Simulation summary

According to DFT (PBEsol), LiBaBi (P-6m2) has a lowest optical-branch frequency at the BZ center (negative for an imaginary mode) of 62.93 cm⁻¹.
According to r2SCAN meta-GGA, Sn3S2Te (P-3m1) (on the lattice of Pb3S2Te) has a lowest optical-branch frequency at the BZ center (negative for an imaginary mode) of -112.0 cm⁻¹.
At the PET-OMat-S (machine-learned potential) level, PdNi6CuIn4 (No. 25) shows a lowest optical-branch frequency at the BZ center (negative for an imaginary mode) of -29.46 cm⁻¹.
At the DFT-LDA level, fluorite-type platinum dialuminide (No. 225) shows a lowest optical-branch frequency at the BZ center (negative for an imaginary mode) of 244.9 cm⁻¹.
According to DFT (PBE), SnSiO4 (No. 216) has a lowest optical-branch frequency at the BZ center (negative for an imaginary mode) of -121.1 cm⁻¹, an average electronic part of the relative permittivity of 2.247, a long-wavelength refractive index n∞ averaged over polarisation directions of 1.499 and an optical birefringence (extraordinary minus ordinary) of 0.000.
At the PET-OMAD-S (machine-learned potential) level, GaSc4N5 (No. 166) shows a lowest optical-branch frequency at the BZ center (negative for an imaginary mode) of 97.34 cm⁻¹.
According to EAM (force field), WMo (Cmmm) (-2.4% biaxial strain in the (001) plane) has a lowest optical-branch frequency at the BZ center (negative for an imaginary mode) of 141.7 cm⁻¹.
According to r2SCAN meta-GGA, Cs4PtPd (No. 166) has a lowest optical-branch frequency at the BZ center (negative for an imaginary mode) of 27.74 cm⁻¹.